cubic Mg1 Ru2 W1 [#225]
functional: r²SCAN
absorption of a small sphere in water (400 to 700 nm): 5.3 μm²/μm³
absorption of a small sphere in water (700 to 1350 nm): 2.2 μm²/μm³

hexagonal Ce1 Cl6 U1 [#174]
functional: r2SCAN+U
mean Bader basin volume (Ce): 19.0 Å³
mean Bader basin volume (U): 20.4 Å³
mean Bader basin volume (Cl): 27.3 Å³

orthorhombic Bi1 P1 Sr3 [#62]
functional: r2SCAN+rVV10
bulk over shear modulus: 1.92
longitudinal sound speed: 3.60 km/s
transverse sound speed: 2.00 km/s
mean sound speed: 2.22 km/s
Debye temperature: 199 K
minimum lattice thermal conductivity: 0.38 W/(m K)

tetragonal Au1 Ba2 Ga4 Ge3 [#115]
functional: r²SCAN
mean Bader charge (Ba): 1.27 e
mean Bader charge (Au): -1.01 e
mean Bader charge (Ga): 0.09 e
mean Bader charge (Ge): -0.64 e

monoclinic In1 La2 O6 Sc1 [#14]
functional: r²SCAN
electrons per atom (filled shells, La 5d): 1.2
band centre from the valence band top (filled shells, La 5d): -2.15 eV
electrons per atom (filled shells, La 4f): 0.2
band centre from the valence band top (filled shells, La 4f): -1.33 eV
electrons per atom (filled shells, Sc 3d): 1.2
band centre from the valence band top (filled shells, Sc 3d): -2.13 eV

triclinic Fe1 H2 O10 P2 V1 [#2]
functional: r2SCAN+U
largest spin moment within a sphere: 4.05 μB

Cs2NiWS4 [Fddd]
functional: r2SCAN+rVV10
energy of formation: -1.09 eV per atom

monoclinic Br6 Fe1 Mn1 [#15]
functional: r2SCAN+U+rVV10
volume: 27.7 Å³ per atom